Q: What does LAK on r²SCAN geometries give for an O atom (bonded to 1 In and 3 Zn; 3.18 Å from the defect) at interstitial H (charge +1; as a hydroxyl; nearest metals Zn at 2.3 Å, Ga at 2.4 Å, Zn at 2.8 Å, In at 3.0 Å and Ga at 3.1 Å) in amorphous InGaZnO4 (remark: such values missed their lab check; a learned potential made the glass; the structure isn't a minimum in HSE06; includes a lasting rearrangement of the glass)?
A: The ¹⁷O C_Q is 1.55 MHz.

Q: What does LAK on r²SCAN geometries give for an O atom (bonded to 2 In and 2 Zn at 1.99 to 2.21 Å) in amorphous mixed oxide of indium, gallium and zinc in the atomic proportions 2:1:1 (non-defective cell, melt-quench realization 6) (remark: such values missed their lab check; a learned potential made the glass)?
A: The ¹⁷O C_Q is 4.23 MHz.